Calculated properties

## orthorhombic ordered SrNi$_{2}$Mg$_{1.5}$Zn$_{1.5}$ (Cmmm, no. 65)
OFR2 results
near-Fermi-level density of states (DOS, window half-width ≈ 0.4 eV): 0.495 states/eV per atom

## C10H4As2S2 (P21/c)
SOGGA results
near-Fermi-level density of states (DOS, window half-width ≈ 0.4 eV): 0.107 states/eV per atom

## tetragonal Ru$_{2}$Ir$_{9}$Co (P4/mmm, no. 123), -1.2% biaxial strain in the (001) plane
r2SCAN meta-GGA results
near-Fermi-level density of states (DOS, window half-width ≈ 0.4 eV): 0.868 states/eV per atom
degree of spin polarisation around E$_{F}$: -4.62 %

## Cu3IrCd8 (Pm-3m), on the lattice of Cu3IrIn8
r2SCAN meta-GGA results
near-Fermi-level density of states (DOS, window half-width ≈ 0.4 eV): 0.393 states/eV per atom

## TiAl3-type VPt$_{3}$, spins alternating (001) planes
DFT (PBEsol) results
near-Fermi-level density of states (DOS, window half-width ≈ 0.4 eV): 0.970 states/eV per atom
highest spin moment of any atom: 0.493 μB
energy difference E − E$_{FM}$ (reference initialized as FM): -2.28 meV per V atom
experimental value: VPt3 (phase not stated): ordered moment 1 μB (for V, 1.7 K, atomically ordered)

## tetragonal MgMnSe$_{2}$ (P4/mmm, no. 123), at 5 GPa
DFT (PBEsol) results
remark: not the ground state
near-Fermi-level density of states (DOS, window half-width ≈ 0.4 eV): 0.333 states/eV per atom
degree of spin polarisation around E$_{F}$: -6.94 %
highest spin moment of any atom: 4.032 μB
magnetocrystalline anisotropy per atom (positive favours an easy axis over an easy plane): -0.014 meV atom⁻¹
E$_{MCA}$/V (easy axis positive): -0.122 MJ/m³
orbital contribution to the magnetic moment of the most magnetic element: 0.022 μB

## orthorhombic ordered Hf$_{0.75}$Zr$_{0.25}$Ru (Fmmm, no. 69)
r2SCAN meta-GGA results
near-Fermi-level density of states (DOS, window half-width ≈ 0.4 eV): 0.252 states/eV per atom
total energy with respect to the Pmmm-ordered phase: 0.146 meV atom⁻¹

## HfZr3Se6Te2 (P3m1), at 4.5 GPa
optB88-vdW results
near-Fermi-level density of states (DOS, window half-width ≈ 0.4 eV): 0.239 states/eV per atom

## orthorhombic Ga$_{2}$Sn$_{4}$BiAs (Aem2, no. 39)
r2SCAN+SOC results
near-Fermi-level density of states (DOS, window half-width ≈ 0.4 eV): 0.122 states/eV per atom

## orthorhombic Ru$_{6}$Cd$_{5}$P (Immm, no. 71), at 10 GPa
r2SCAN meta-GGA results
near-Fermi-level density of states (DOS, window half-width ≈ 0.4 eV): 0.787 states/eV per atom
degree of spin polarisation around E$_{F}$: -19.22 %
highest spin moment of any atom: 1.078 μB

## cubic NaHg (Pm$\bar{3}$m, no. 221), at 4 GPa
r2SCAN meta-GGA results
near-Fermi-level density of states (DOS, window half-width ≈ 0.4 eV): 0.366 states/eV per atom
H − H(Pmma): 10.27 meV atom⁻¹

## orthorhombic Y$_{8}$C$_{2}$BiAs$_{3}$ (Amm2, no. 38)
r2SCAN+SOC results
near-Fermi-level density of states (DOS, window half-width ≈ 0.4 eV): 0.665 states/eV per atom

## η-Mn$_{3}$N$_{2}$, no spin
AM05 results
near-Fermi-level density of states (DOS, window half-width ≈ 0.4 eV): 1.607 states/eV per atom

## hexagonal NbB$_{2}$ (P6$_{3}$/mmc, no. 194)
MS-PBEl results
near-Fermi-level density of states (DOS, window half-width ≈ 0.4 eV): 0.112 states/eV per atom

## monoclinic ZrNbV$_{4}$ (Cm, no. 8)
optPBE-vdW results
near-Fermi-level density of states (DOS, window half-width ≈ 0.4 eV): 1.516 states/eV per atom

## trigonal Ga$_{4}$N$_{2}$PAs (P3m1, no. 156), P3m1 order with 40% unlike pairs
DFT (PBEsol) results
near-Fermi-level density of states (DOS, window half-width ≈ 0.4 eV): 0.093 states/eV per atom

## monoclinic ordered Hf$_{0.75}$Ti$_{0.25}$Te$_{2}$ (C2/m, no. 12)
rev-vdW-DF2 results
near-Fermi-level density of states (DOS, window half-width ≈ 0.4 eV): 0.378 states/eV per atom

## rhombohedral Y$_{5}$Zr$_{3}$N$_{8}$ (R$\bar{3}$m, no. 166)
HSE06 hybrid DFT results
near-Fermi-level density of states (DOS, window half-width ≈ 0.4 eV): 0.187 states/eV per atom

## rhombohedral Sn$_{5}$Se$_{6}$ (R$\bar{3}$m, no. 166), +2% biaxial strain in the (0001) plane, other dimensions held
r2SCAN+rVV10 results
near-Fermi-level density of states (DOS, window half-width ≈ 0.4 eV): 0.431 states/eV per atom
strain energy E$_{s}$: 6.481 meV atom⁻¹
mean in-plane stress σ$_{∥}$ (positive = tensile): 1.901 GPa

## ZrNiSi (Pnma)
vdW-DF-cx results
remark: doubtful: the average over energy may be far from the value at the Fermi level itself, and can even change the other way
near-Fermi-level density of states (DOS, window half-width ≈ 0.4 eV): 0.487 states/eV per atom

## TaNb3Co4P4 (Pm), at 9 GPa
DFT (PBEsol) results
near-Fermi-level density of states (DOS, window half-width ≈ 0.4 eV): 0.678 states/eV per atom

## tetragonal ZrPd$_{2}$Si$_{3}$ (I4/mmm, no. 139)
vdW-DF-cx results
near-Fermi-level density of states (DOS, window half-width ≈ 0.4 eV): 0.352 states/eV per atom

## hexagonal HfZr$_{5}$S$_{6}$ (P$\bar{6}$2m, no. 189)
r2SCAN meta-GGA results
near-Fermi-level density of states (DOS, window half-width ≈ 0.4 eV): 0.375 states/eV per atom
Hill shear modulus: 56.61 GPa
VRH Young's modulus: 147.4 GPa
C11: 178.5 GPa
C12: 103.0 GPa
C13: 81.92 GPa

## orthorhombic Fe$_{3}$Pt$_{2}$Pd (Imma, no. 74), spins ferromagnetic
BEEF-vdW results
near-Fermi-level density of states (DOS, window half-width ≈ 0.4 eV): 0.761 states/eV per atom
degree of spin polarisation around E$_{F}$: -52.25 %
highest spin moment of any atom: 2.962 μB

## Ta6ON5 (I4/mmm)
rMS-RPBEl results
near-Fermi-level density of states (DOS, window half-width ≈ 0.4 eV): 0.543 states/eV per atom

## Hf2TiWNi2Si6 (Cm)
r2SCAN meta-GGA results
remark: doubtful: the average over energy may be far from the value at the Fermi level itself, and can even change the other way
near-Fermi-level density of states (DOS, window half-width ≈ 0.4 eV): 0.523 states/eV per atom

## monoclinic FeIrZn$_{4}$ (C2/m, no. 12)
optB88-vdW results
near-Fermi-level density of states (DOS, window half-width ≈ 0.4 eV): 0.521 states/eV per atom
highest spin moment of any atom: 2.395 μB

## monoclinic RhAgP$_{2}$O$_{8}$ (C2/m, no. 12), +3% biaxial strain in the (001) plane, other dimensions held
MS-PBEl results
near-Fermi-level density of states (DOS, window half-width ≈ 0.4 eV): 0.446 states/eV per atom
degree of spin polarisation around E$_{F}$: -18.05 %
highest spin moment of any atom: 0.431 μB

## orthorhombic UIrSi (Pnma, no. 62), +0.5% biaxial strain in the (001) plane
EV93 results
near-Fermi-level density of states (DOS, window half-width ≈ 0.4 eV): 1.487 states/eV per atom
degree of spin polarisation around E$_{F}$: 49.64 %
highest spin moment of any atom: 1.409 μB

## Mo2WVSe5Te3 (Pm)
mBEEF results
remark: doubtful: the average over energy may be far from the value at the Fermi level itself, and can even change the other way
near-Fermi-level density of states (DOS, window half-width ≈ 0.4 eV): 0.403 states/eV per atom

## Cu7S5SeTe (R3m)
MS-PBEl results
near-Fermi-level density of states (DOS, window half-width ≈ 0.4 eV): 0.764 states/eV per atom

## Pd12AuSn3 (P4/mmm), +1% uniaxial strain along [001]
r2SCAN meta-GGA results
near-Fermi-level density of states (DOS, window half-width ≈ 0.4 eV): 0.695 states/eV per atom
strain energy E$_{s}$: 0.414 meV atom⁻¹
σ (uniaxial, tension positive): 0.826 GPa